Relaxed structures from a DFT study of these cases:
- an N vacancy with added Cl near the interface of Si3N4 on the polar faces of Al0.25Ga0.75N
- an N vacancy near the interface of Si3N4 on the polar faces of Al0.25Ga0.75N

They can include metastable forms and reference structures, such as a clean host or a free molecule. Learned potentials proposed many of the starting structures, and made any amorphous part.

A periodic cell (Al20ClGa55H21N145Si50, charge +2), relaxed in r2SCAN:
292
Lattice="11.4786 0 0 -0.4415 11.4701 0 -0.3003 -0.2072 23.7841" pbc="T T T"
H 7.27 10.315 0.019
N 10.193 1.2 0.471
N 0.039 6.635 0.544
N 9.172 4.41 0.683
N 6.987 1.984 0.772
N 3.83 2.717 0.836
N 0.745 3.524 0.842
N 6.087 5.03 0.769
N 2.124 8.9 0.837
N 10.56 9.682 0.817
N 4.3 11.083 0.776
N 1.634 0.419 0.938
N 3.099 5.809 0.942
N 8.303 7.372 0.921
N 5.243 8.045 0.906
N 7.466 10.424 1.004
Ga 8.734 2.502 1.241
Ga 10.137 7.862 1.333
Al 9.247 10.968 1.31
Ga 6.535 0.283 1.417
Ga 3.356 0.896 1.436
Al 0.403 1.68 1.351
Ga 5.687 3.19 1.396
Ga 10.949 4.875 1.404
Ga 7.832 5.576 1.447
Al 4.761 6.274 1.447
Ga 1.791 7.053 1.373
Al 0.838 10.19 1.406
Ga 2.578 4.102 1.454
Ga 6.984 8.633 1.542
Ga 3.901 9.332 1.49
N 8.788 2.52 3.246
N 9.227 10.941 3.228
N 0.357 1.759 3.264
N 10.965 4.851 3.315
N 10.102 7.846 3.295
N 0.86 10.08 3.32
N 6.527 0.212 3.364
N 3.492 0.958 3.379
N 5.664 3.325 3.353
N 2.577 4.059 3.4
N 7.826 5.552 3.371
N 4.825 6.332 3.368
N 1.735 7.115 3.372
N 3.899 9.324 3.415
N 6.949 8.615 3.451
Ga 1.684 0.451 3.903
Ga 10.096 1.248 3.927
Ga 6.997 2.017 3.923
Ga 9.201 4.289 3.943
Al 3.044 5.831 3.913
Ga 10.546 9.653 3.921
Ga 3.905 2.757 3.977
Ga 0.807 3.521 3.954
Al 6.087 5.06 3.966
Ga -0.032 6.615 3.987
Ga 8.333 7.347 3.974
Al 5.216 8.082 4.005
Al 2.14 8.861 3.983
Ga 7.453 10.44 3.954
Ga 4.345 11.148 4.022
N 3.005 5.846 5.843
N 1.697 0.47 5.879
N 10.098 1.238 5.881
N 6.991 1.963 5.898
N 3.901 2.756 5.922
N 0.78 3.548 5.912
N 9.254 4.303 5.899
N 6.109 5.046 5.856
N 8.339 7.366 5.924
N 5.193 8.133 5.889
N 2.17 8.857 5.888
N 10.536 9.657 5.884
N 7.42 10.463 5.909
N -0.029 6.566 5.951
N 4.373 11.135 5.978
Al 6.549 0.221 6.519
Ga 3.459 0.971 6.543
Ga 0.386 1.743 6.536
Ga 8.762 2.502 6.501
Ga 5.673 3.261 6.523
Ga 2.575 4.053 6.504
Al 10.986 4.8 6.502
Ga 7.874 5.555 6.48
Ga 4.779 6.323 6.502
Al 1.733 7.1 6.467
Ga 10.117 7.881 6.525
Ga 6.973 8.657 6.484
Al 3.898 9.374 6.508
Ga 0.843 10.155 6.513
Ga 9.204 10.932 6.512
N 6.543 0.224 8.43
N 10.999 4.785 8.409
N 7.83 5.551 8.43
N 1.749 7.1 8.366
N 6.941 8.641 8.44
N 3.927 9.338 8.406
N 3.432 1.011 8.511
N 0.419 1.704 8.514
N 8.76 2.51 8.453
N 5.639 3.287 8.49
N 2.62 4.009 8.474
N 4.838 6.319 8.472
N 10.113 7.918 8.514
N 0.866 10.205 8.492
N 9.199 10.941 8.466
Ga 9.207 4.309 9.007
Al 6.107 5.03 9.037
Ga 0 6.581 8.96
Ga 8.281 7.36 8.955
Al 5.22 8.096 9.01
Ga 4.317 11.148 9.048
Al 1.731 0.47 9.133
Ga 10.091 1.248 9.102
Ga 6.986 2.002 9.088
Al 3.908 2.759 9.088
Ga 0.857 3.509 9.106
Ga 3.039 5.809 9.067
Ga 2.163 8.867 9.076
Ga 10.571 9.768 9.106
Ga 7.429 10.424 9.079
N 6.14 5.006 10.947
N 0.014 6.635 10.928
N 8.33 7.384 10.906
N 5.211 8.089 10.909
N 10.079 1.303 11.047
N 3.912 2.768 10.995
N 9.213 4.323 10.95
N 2.979 5.835 11.024
N 7.432 10.415 11.049
N 4.267 11.061 10.993
N 1.689 0.462 11.057
N 7.052 1.988 11.071
N 0.83 3.498 11.122
N 2.183 8.809 11.064
N 10.557 9.791 11.141
Ga 10.122 7.93 11.163
Ga 10.99 4.856 11.484
Ga 7.875 5.61 11.523
Ga 4.791 6.274 11.544
Ga 6.97 8.615 11.534
Ga 6.465 0.177 11.605
Al 0.359 1.706 11.634
Al 8.801 2.577 11.577
Ga 5.675 3.223 11.626
Al 1.71 7.072 11.638
Al 3.932 9.289 11.568
Ga 3.473 0.972 11.702
Ga 2.618 4.048 11.767
Ga 0.947 10.14 11.78
Ga 9.102 11.071 11.829
H 0.269 1.507 13.22
H 3.611 1.099 13.275
N 6.056 0.001 13.435
N 9.005 2.958 13.385
N 6.898 8.273 13.442
N 10.847 5.225 13.452
N 8.164 5.792 13.461
N 4.99 6.115 13.456
N 4.046 8.741 13.549
N 1.519 7.114 13.557
Cl 10.127 8.245 13.572
N 9 0.019 13.742
N 5.571 3.147 13.733
N 2.937 4.275 13.653
N 1.523 9.8 13.797
H -0.005 4.476 13.854
Si 9.192 4.553 13.945
H 4.297 9.684 13.905
H 6.542 3.396 13.956
Si 5.4 7.636 14.049
Si 8.117 7.327 14.11
Si 4.54 4.65 14.211
H 0.433 2.635 14.283
Si 0.095 6.614 14.268
Si 2.426 8.387 14.324
Si 6.991 11.197 14.442
Si 5.648 1.347 14.468
Si 8.882 1.65 14.502
N 0.536 3.389 14.983
H 9.824 10.63 14.961
N 7.29 1.397 15.135
Si 2.171 3.878 15.115
Si 0.934 10.612 15.097
N 1.532 0.795 15.405
N 10.677 10.667 15.542
N 9.22 4.346 15.607
N 3.363 2.742 15.712
N 8.431 7.821 15.733
N 4.668 0.478 15.778
N 10.106 1.821 15.772
N 5.667 7.67 15.754
N 6.599 10.192 15.773
N 4.695 4.846 15.94
N -0.366 6.753 15.907
Si 10.605 3.443 16.036
N 2.797 8.058 16.006
Si -0.06 0.87 16.197
Si 3.05 1.182 16.159
H 9.063 5.12 16.238
N 1.927 5.251 16.232
Si 6.998 8.619 16.319
N 1.246 10.002 16.728
Si 4.535 3.358 16.847
Si 9.792 7.548 16.783
Si 4.357 7.937 16.769
Si 5.279 10.88 16.777
H 6.434 2.096 16.94
Si 3.431 5.403 17.048
Si 0.504 5.692 17.08
Si -0.371 10.193 17.21
N 4.229 9.594 17.376
N 11.072 4.173 17.486
Si 2.496 9.176 17.461
N 5.692 2.382 17.586
H 6.811 6.034 17.689
N 2.584 1.361 17.791
N 10.26 8.908 17.78
N -0.144 0.309 17.876
N 6.844 0.13 18.034
N 3.469 4.016 18.047
N 9.395 6.403 17.954
N 4.034 6.708 17.954
N 7.068 8.772 18.016
H 2.106 0.6 18.25
H 8.739 2.116 18.493
N 0.594 6.737 18.462
Si 7.911 5.973 18.666
Si 7.353 10.369 18.748
Si 2.667 2.74 18.802
Si 10.047 3.864 18.939
Si 5.897 1.284 19.02
N 9.631 2.186 18.978
N 8.349 4.414 19.209
N 2.085 8.853 19.181
Si 10.348 0.679 19.312
Si 10.56 6.491 19.257
N 8.97 10.665 19.355
Si 10.083 9.287 19.518
Si 6.491 8.124 19.59
Si 4.268 6.272 19.686
N 4.965 -0.068 19.806
N 1.296 3.027 19.831
Si 1.6 7.269 19.816
N 10.926 4.959 19.944
N 3.822 2.296 19.963
N 5.418 4.899 20.01
N 2.558 5.86 20.136
N 7.49 6.859 20.104
N 4.881 7.923 20.124
N 6.396 2.47 20.242
N 9.885 7.76 20.173
N 6.631 9.754 20.18
Si 7.107 4.032 20.313
N 2.131 0.321 20.358
N -0.042 9.89 20.436
Si 1.709 10.067 20.442
Si 1.127 4.649 20.491
Si 4.889 3.37 20.619
Si 3.767 0.74 20.654
Si 4.769 9.739 20.664
Si 1.12 1.596 20.919
N 10.981 0.931 21.004
H -0.402 10.704 20.956
Si 8.683 7.367 21.339
N 0.694 7.37 21.416
H 0.15 8.233 21.379
N 3.124 9.878 21.528
Si 7.249 10.098 21.783
N 8.357 0.286 22.009
N 7.341 4.324 22.041
N 0.77 4.832 22.195
N 9.543 6.029 22.218
N 8.202 8.751 22.171
H 7.55 0.837 22.328
N 4.062 0.944 22.328
N 4.497 3.652 22.268
N 5.517 10.148 22.262
Si 9.794 1.257 22.393
N 1.661 2.298 22.399
N 10.102 3.036 22.376
H 5.464 6.142 22.39
Si -0.168 6.243 22.519
Si 8.952 4.403 22.698
Si 5.756 4.755 22.805
Si 4.04 10.832 22.818
Si 3.417 2.415 22.904
Si 0.362 3.35 22.906
H 1.9 8.672 23.6
H 10.209 9.45 23.577
H 7.943 7.32 23.694
H 4.974 7.896 23.669

A periodic cell (Al20ClGa55H21N145Si50, charge +2), relaxed in r2SCAN:
292
Lattice="11.4786 0 0 -0.4415 11.4701 0 -0.3003 -0.2072 23.7841" pbc="T T T"
H 7.322 10.304 0.019
N 10.194 1.196 0.477
N 0.036 6.632 0.555
N 9.168 4.406 0.683
N 6.991 1.985 0.771
N 3.833 2.719 0.83
N 0.743 3.52 0.85
N 6.087 5.03 0.762
N 2.13 8.9 0.836
N 10.567 9.681 0.821
N 4.3 11.092 0.763
N 1.639 0.419 0.943
N 3.103 5.808 0.943
N 8.307 7.373 0.926
N 5.249 8.048 0.905
N 7.475 10.424 1.008
Ga 8.739 2.498 1.244
Ga 10.141 7.863 1.341
Al 9.256 10.968 1.319
Ga 6.54 0.28 1.407
Ga 3.361 0.899 1.436
Al 0.406 1.677 1.357
Ga 5.691 3.19 1.394
Ga 10.946 4.872 1.407
Ga 7.834 5.576 1.446
Al 4.765 6.276 1.446
Ga 1.797 7.053 1.373
Al 0.846 10.189 1.409
Ga 2.58 4.102 1.455
Ga 6.99 8.634 1.544
Ga 3.908 9.338 1.483
N 8.802 2.52 3.249
N 9.243 10.942 3.236
N 0.37 1.759 3.271
N 10.976 4.851 3.318
N 10.116 7.848 3.299
N 0.875 10.081 3.322
N 6.541 0.212 3.359
N 3.506 0.961 3.38
N 5.677 3.327 3.352
N 2.59 4.06 3.402
N 7.838 5.553 3.37
N 4.839 6.334 3.368
N 1.75 7.117 3.372
N 3.914 9.328 3.411
N 6.963 8.617 3.453
Ga 1.7 0.451 3.906
Ga 10.11 1.249 3.934
Ga 7.011 2.018 3.921
Ga 9.214 4.29 3.946
Al 3.059 5.833 3.914
Ga 10.563 9.655 3.926
Ga 3.919 2.76 3.979
Ga 0.819 3.522 3.957
Al 6.102 5.062 3.968
Ga -0.017 6.615 3.987
Ga 8.347 7.347 3.974
Al 5.23 8.084 4.005
Al 2.156 8.862 3.984
Ga 7.468 10.441 3.956
Ga 4.361 11.149 4.022
N 3.027 5.849 5.846
N 1.721 0.471 5.882
N 10.12 1.241 5.89
N 7.015 1.967 5.899
N 3.926 2.759 5.926
N 0.801 3.55 5.918
N 9.278 4.307 5.901
N 6.134 5.05 5.859
N -0.004 6.567 5.947
N 8.362 7.367 5.921
N 5.215 8.135 5.89
N 2.194 8.859 5.889
N 10.562 9.659 5.887
N 7.443 10.464 5.913
N 4.397 11.137 5.98
Al 6.574 0.225 6.52
Ga 3.483 0.973 6.543
Ga 0.412 1.743 6.538
Ga 8.786 2.51 6.505
Ga 5.699 3.266 6.524
Ga 2.598 4.056 6.505
Al 11.01 4.806 6.506
Ga 7.901 5.56 6.487
Ga 4.803 6.325 6.505
Al 1.754 7.104 6.473
Ga 10.142 7.88 6.522
Ga 6.999 8.655 6.483
Al 3.922 9.375 6.511
Ga 0.87 10.157 6.519
Ga 9.229 10.931 6.515
N 6.575 0.23 8.434
N 11.032 4.797 8.413
N 7.87 5.557 8.438
N 1.773 7.106 8.372
N 6.976 8.638 8.439
N 3.959 9.34 8.41
N 3.464 1.014 8.514
N 0.453 1.703 8.52
N 8.794 2.521 8.459
N 5.675 3.294 8.494
N 2.65 4.012 8.476
N 4.87 6.321 8.475
N 10.148 7.919 8.495
N 0.903 10.208 8.499
N 9.234 10.939 8.473
Ga 9.248 4.321 9.026
Al 6.149 5.039 9.042
Ga 0.023 6.594 8.986
Ga 8.33 7.368 8.97
Al 5.255 8.099 9.011
Ga 4.348 11.149 9.043
Al 1.766 0.47 9.143
Ga 10.122 1.254 9.09
Ga 7.022 2.01 9.091
Al 3.943 2.764 9.078
Ga 0.881 3.516 9.102
Ga 3.066 5.817 9.064
Ga 2.195 8.867 9.092
Ga 10.609 9.747 9.103
Ga 7.459 10.419 9.065
N 8.379 7.394 10.91
N 5.25 8.095 10.908
N 10.111 1.31 11.044
N 3.958 2.772 10.988
N 9.275 4.335 10.972
N 6.192 5.019 10.953
N 3.01 5.839 11.019
N 0.051 6.651 10.952
N 7.467 10.411 11.043
N 4.309 11.065 10.992
N 1.747 0.471 11.086
N 7.096 1.995 11.083
N 0.857 3.495 11.11
N 2.225 8.813 11.08
N 10.615 9.798 11.125
Ga 10.161 7.935 11.288
Ga 11.051 4.882 11.531
Ga 4.826 6.28 11.532
Ga 7.01 8.605 11.55
Ga 6.509 0.178 11.589
Al 0.395 1.709 11.633
Al 8.846 2.596 11.591
Ga 5.721 3.243 11.625
Ga 7.934 5.622 11.551
Al 3.976 9.29 11.58
Ga 3.537 0.983 11.682
Ga 2.64 4.046 11.717
Al 1.746 7.078 11.671
Ga 9.163 11.046 11.714
Ga 0.997 10.141 11.823
H 0.269 1.479 13.209
H 3.859 1.163 13.293
N 6.092 -0.027 13.415
N 9.039 2.978 13.405
N 4.988 6.109 13.446
N 6.937 8.245 13.447
N 11.038 5.149 13.538
N 8.29 5.817 13.465
N 2.903 4.232 13.616
N 1.637 7.112 13.578
Cl 10.094 8.329 13.575
N 4.11 8.759 13.555
N 5.556 3.168 13.717
N 9.019 0.02 13.799
H 0.046 4.268 13.783
N 1.56 9.814 13.806
H 4.388 9.697 13.903
H 6.516 3.415 13.984
Si 9.306 4.582 13.971
Si 8.241 7.377 14.092
Si 5.444 7.618 14.052
Si 4.507 4.649 14.17
Si 2.486 8.422 14.312
Si 5.542 1.325 14.404
H 0.401 2.46 14.356
H 9.316 11.004 14.353
Si 6.953 11.212 14.49
Si 8.829 1.735 14.567
Si 0.602 6.268 14.588
N 0.535 3.219 15.043
Si 2.154 3.731 15.047
N 7.228 1.419 15.1
Si 0.882 10.561 15.122
N 1.511 0.754 15.387
N 9.26 4.323 15.63
N 10.66 10.599 15.56
N 3.362 2.678 15.672
N 4.642 0.432 15.766
N 10.046 1.776 15.821
N 5.69 7.65 15.761
N 8.451 7.816 15.751
N 6.596 10.184 15.787
N 4.586 4.857 15.898
N 1.75 5.295 15.997
N -0.346 6.729 15.957
N 2.817 8.016 15.997
Si 10.609 3.372 16.083
Si -0.124 0.759 16.166
Si 3.009 1.123 16.157
H 9.103 5.094 16.266
Si 7.022 8.602 16.321
Si 4.437 3.379 16.832
Si 9.815 7.553 16.787
Si 4.373 7.925 16.761
N 1.286 9.975 16.759
Si 5.262 10.865 16.782
H 6.338 2.153 16.922
Si 3.314 5.463 16.935
Si 0.404 5.649 17.15
Si -0.359 10.164 17.184
N 4.242 9.565 17.388
N 11.073 4.115 17.533
Si 2.51 9.14 17.492
N 5.597 2.407 17.583
H 6.823 6.034 17.677
N 2.542 1.356 17.782
N 10.306 8.877 17.816
N -0.152 0.279 17.887
N 3.256 4.055 17.932
N 3.964 6.691 17.927
N 6.829 0.142 18.026
N 9.412 6.392 17.963
N 7.073 8.772 18.017
H 2.014 0.611 18.213
H 8.714 2.09 18.536
N 0.606 6.683 18.511
Si 7.918 5.968 18.66
Si 7.344 10.371 18.745
Si 2.582 2.745 18.777
Si 5.865 1.29 19
N 9.609 2.159 19.015
Si 10.027 3.832 18.983
N 8.333 4.399 19.201
N 2.081 8.827 19.208
Si 10.347 0.65 19.311
Si 10.547 6.485 19.292
N 8.957 10.645 19.367
Si 10.088 9.277 19.521
Si 6.482 8.119 19.581
Si 4.242 6.259 19.663
N 4.933 -0.056 19.783
N 1.243 3.013 19.844
N 3.779 2.335 19.919
Si 1.602 7.251 19.858
N 5.391 4.89 19.963
N 10.894 4.945 19.974
N 7.482 6.851 20.097
N 4.866 7.909 20.093
N 6.362 2.468 20.226
N 2.558 5.843 20.172
N 9.876 7.757 20.196
N 6.603 9.755 20.17
Si 7.085 4.023 20.3
N 2.113 0.321 20.355
Si 1.698 10.064 20.448
Si 1.103 4.637 20.511
N -0.047 9.875 20.464
Si 3.742 0.77 20.622
Si 4.859 3.379 20.601
Si 4.749 9.742 20.652
Si 1.096 1.581 20.933
N 10.966 0.908 21.021
H -0.412 10.68 20.993
Si 8.663 7.363 21.346
N 0.685 7.36 21.441
H 0.151 8.229 21.397
N 3.112 9.873 21.529
Si 7.226 10.098 21.775
N 8.341 0.28 22.019
N 7.327 4.315 22.028
N 0.754 4.826 22.211
N 9.526 6.026 22.232
N 8.165 8.743 22.173
N 5.499 10.155 22.248
N 4.053 0.957 22.299
N 4.482 3.657 22.254
H 7.539 0.829 22.352
Si 9.784 1.246 22.395
N 1.649 2.294 22.403
N 10.09 3.027 22.38
H 5.456 6.135 22.372
Si -0.182 6.238 22.535
Si 8.939 4.396 22.695
Si 5.747 4.751 22.799
Si 4.026 10.843 22.8
Si 3.407 2.418 22.898
Si 0.349 3.342 22.916
H 1.904 8.671 23.599
H 10.219 9.453 23.581
H 7.948 7.324 23.7
H 4.983 7.899 23.668

A periodic cell (Al20ClGa55H21N145Si50), relaxed in r2SCAN:
292
Lattice="11.4786 0 0 -0.4415 11.4701 0 -0.3003 -0.2072 23.7841" pbc="T T T"
H 7.289 10.309 0.007
N 10.198 1.197 0.463
N 0.039 6.629 0.54
N 9.171 4.405 0.675
N 6.992 1.979 0.757
N 3.832 2.715 0.829
N 0.748 3.521 0.836
N 6.091 5.024 0.76
N 2.134 8.893 0.816
N 10.569 9.676 0.799
N 4.303 11.082 0.771
N 1.642 0.413 0.922
N 3.109 5.802 0.92
N 8.307 7.367 0.91
N 5.249 8.039 0.888
N 7.474 10.421 0.993
Ga 8.739 2.495 1.235
Al 0.411 1.674 1.338
Ga 10.142 7.856 1.323
Al 9.257 10.963 1.298
Ga 6.541 0.277 1.406
Ga 3.364 0.893 1.427
Ga 5.692 3.184 1.387
Ga 2.583 4.099 1.447
Ga 10.949 4.868 1.394
Ga 7.835 5.569 1.437
Al 4.768 6.268 1.436
Ga 1.801 7.045 1.355
Al 0.849 10.183 1.389
Ga 6.989 8.629 1.525
Ga 3.91 9.327 1.476
N 0.372 1.751 3.245
N 8.799 2.51 3.232
N 9.243 10.932 3.209
N 6.541 0.204 3.348
N 5.677 3.316 3.341
N 10.975 4.838 3.299
N 1.754 7.104 3.346
N 10.115 7.834 3.277
N 0.879 10.069 3.297
N 3.51 0.952 3.364
N 2.592 4.053 3.389
N 7.835 5.539 3.354
N 4.839 6.324 3.355
N 6.959 8.608 3.429
N 3.917 9.316 3.396
Ga 1.703 0.445 3.889
Ga 10.113 1.239 3.916
Ga 7.01 2.007 3.921
Ga 0.821 3.51 3.947
Ga 9.213 4.279 3.935
Al 3.061 5.823 3.911
Ga 10.564 9.644 3.906
Ga 7.467 10.431 3.944
Ga 3.92 2.749 3.975
Al 6.1 5.05 3.962
Ga -0.012 6.599 3.966
Ga 8.339 7.336 3.955
Al 5.231 8.074 3.999
Al 2.161 8.848 3.966
Ga 4.362 11.139 4.019
N 1.728 0.466 5.846
N 6.127 5.033 5.846
N 3.03 5.836 5.832
N 10.121 1.228 5.858
N 7.009 1.951 5.885
N 3.924 2.745 5.914
N 0.804 3.534 5.896
N 9.274 4.29 5.88
N 0.006 6.538 5.913
N 8.344 7.346 5.886
N 5.215 8.125 5.877
N 2.204 8.838 5.859
N 10.563 9.638 5.855
N 7.441 10.451 5.887
N 4.397 11.123 5.968
Al 6.577 0.207 6.525
Ga 3.484 0.958 6.547
Ga 0.411 1.725 6.529
Ga 8.784 2.488 6.5
Ga 5.697 3.249 6.529
Ga 2.597 4.043 6.504
Al 11.006 4.781 6.493
Ga 7.896 5.54 6.48
Ga 4.803 6.317 6.506
Al 1.757 7.091 6.462
Ga 10.133 7.842 6.472
Ga 6.999 8.648 6.486
Al 3.922 9.362 6.514
Ga 0.884 10.146 6.478
Ga 9.228 10.92 6.499
N 6.583 0.211 8.425
N 8.783 2.491 8.434
N 11.02 4.755 8.389
N 7.855 5.526 8.421
N 1.774 7.095 8.354
N 10.127 7.839 8.407
N 6.976 8.634 8.429
N 3.96 9.331 8.407
N 0.937 10.207 8.419
N 9.248 10.918 8.428
N 3.473 1.002 8.509
N 0.46 1.685 8.487
N 5.666 3.278 8.489
N 2.649 4.004 8.463
N 4.866 6.318 8.467
Ga 0.024 6.551 8.946
Ga 8.311 7.343 8.943
Ga 9.231 4.278 9.026
Al 6.133 5.024 9.04
Al 5.257 8.098 9.025
Ga 10.636 9.682 8.977
Al 1.764 0.453 9.129
Ga 10.126 1.226 9.111
Ga 7.021 1.986 9.104
Al 3.934 2.754 9.088
Ga 0.881 3.489 9.102
Ga 3.063 5.808 9.071
Ga 2.184 8.868 9.101
Ga 7.492 10.42 9.117
Ga 4.365 11.138 9.065
N 6.162 5.014 10.941
N 0.059 6.568 10.909
N 8.359 7.37 10.891
N 5.251 8.099 10.918
N 10.732 9.604 10.861
N 10.13 1.34 11.014
N 3.936 2.772 10.993
N 9.227 4.301 10.97
N 3.011 5.838 11.022
N 4.323 11.065 11.014
N 1.743 0.469 11.06
N 7.075 1.986 11.08
N 0.871 3.492 11.09
Ga 10.172 7.87 11.123
N 2.22 8.815 11.079
N 7.523 10.427 11.062
Ga 11.016 4.817 11.49
Ga 7.9 5.61 11.527
Ga 4.821 6.289 11.544
Ga 7.03 8.652 11.543
Ga 6.563 0.153 11.642
Al 0.385 1.7 11.645
Al 8.833 2.535 11.62
Ga 5.704 3.234 11.626
Al 1.732 7.078 11.64
Al 3.957 9.29 11.585
Ga 3.526 0.972 11.666
Ga 2.628 4.052 11.76
Ga 0.889 10.147 11.819
Ga 9.492 10.942 11.911
H 0.367 1.727 13.228
H 3.833 1.207 13.314
N 8.908 2.983 13.446
N 6.035 0.031 13.457
N 10.835 5.223 13.451
N 8.165 5.836 13.465
N 4.975 6.137 13.46
N 6.89 8.291 13.45
Cl 10.134 8.289 13.541
N 1.51 7.125 13.56
N 4.041 8.752 13.569
N 5.516 3.205 13.676
N 2.91 4.285 13.655
H -0.021 4.487 13.886
H 4.285 9.695 13.928
N 1.524 9.816 13.852
H 6.482 3.396 13.959
Si 9.174 4.586 13.954
N 8.853 0.169 14.105
Si 8.136 7.379 14.103
Si 5.397 7.653 14.055
Si 4.516 4.671 14.194
Si 0.057 6.65 14.244
H 0.399 2.669 14.288
Si 2.407 8.407 14.342
Si 5.408 1.369 14.404
H 9.215 11.085 14.392
Si 6.838 11.314 14.612
Si 8.698 1.801 14.7
N 0.506 3.418 15.005
Si 2.146 3.882 15.116
Si 0.827 10.623 15.116
N 7.045 1.527 15.213
N 1.432 0.826 15.398
N 9.216 4.395 15.622
N 10.613 10.64 15.586
N 3.334 2.713 15.7
N 8.42 7.865 15.736
N 4.536 0.417 15.793
N 5.65 7.666 15.769
N 6.476 10.198 15.825
N 10.017 1.893 15.878
N 4.67 4.823 15.935
N -0.374 6.779 15.907
N 2.782 8.055 16.027
Si 10.598 3.479 16.065
Si -0.197 0.81 16.168
Si 2.939 1.163 16.168
H 9.055 5.173 16.246
N 1.919 5.256 16.243
Si 6.97 8.635 16.324
Si 4.497 3.329 16.837
Si 9.787 7.594 16.782
Si 4.336 7.93 16.783
N 1.261 10.046 16.772
Si 5.173 10.871 16.813
H 6.334 2.033 16.895
Si 3.423 5.391 17.049
Si 0.496 5.72 17.075
Si -0.383 10.212 17.19
N 4.203 9.561 17.448
N 11.062 4.212 17.511
Si 2.47 9.173 17.478
N 5.636 2.345 17.59
H 6.795 6.047 17.692
N 2.514 1.37 17.809
N 10.286 8.912 17.815
N -0.184 0.319 17.9
N 6.816 0.122 18.049
N 3.448 4.004 18.046
N 9.38 6.434 17.95
N 4.029 6.69 17.963
N 7.064 8.768 18.026
H 1.922 0.656 18.205
H 8.738 2.139 18.5
N 0.589 6.74 18.475
Si 7.903 5.992 18.658
Si 2.628 2.743 18.805
Si 7.337 10.368 18.751
Si 10.038 3.878 18.949
Si 5.887 1.281 19.015
N 9.607 2.204 19.026
N 8.333 4.429 19.201
Si 10.544 6.51 19.25
N 2.068 8.847 19.211
Si 10.327 0.682 19.312
N 8.945 10.665 19.383
Si 10.081 9.297 19.523
Si 6.474 8.125 19.591
Si 4.251 6.273 19.686
N 4.943 -0.058 19.814
N 1.256 3.033 19.837
Si 1.586 7.27 19.829
N 3.77 2.316 19.99
N 5.403 4.903 20.014
N 10.9 4.981 19.961
N 2.544 5.858 20.149
N 7.477 6.862 20.109
N 4.867 7.919 20.136
N 6.37 2.479 20.233
N 9.876 7.768 20.186
N 6.606 9.755 20.183
Si 7.088 4.04 20.299
N 2.111 0.319 20.376
Si 1.103 4.656 20.49
N -0.059 9.887 20.479
Si 1.689 10.066 20.455
Si 4.868 3.375 20.612
Si 3.743 0.751 20.653
Si 4.752 9.743 20.663
Si 1.101 1.597 20.922
N 10.964 0.929 21.017
H -0.417 10.705 20.991
Si 8.67 7.373 21.337
N 0.684 7.372 21.434
H 0.146 8.238 21.394
N 3.111 9.876 21.541
Si 7.234 10.101 21.777
N 8.343 0.288 22.02
N 7.336 4.32 22.032
N 0.757 4.834 22.197
N 9.528 6.034 22.227
N 8.181 8.752 22.176
N 4.052 0.946 22.329
N 4.492 3.654 22.268
N 5.506 10.151 22.263
H 7.543 0.831 22.368
Si 9.787 1.257 22.385
N 1.653 2.301 22.399
N 10.096 3.038 22.376
H 5.464 6.14 22.388
Si -0.181 6.244 22.516
Si 8.945 4.403 22.689
Si 5.754 4.751 22.796
Si 4.03 10.834 22.812
Si 3.41 2.418 22.897
Si 0.356 3.351 22.903
H 1.914 8.665 23.579
H 10.216 9.444 23.559
H 7.948 7.313 23.684
H 4.978 7.888 23.651
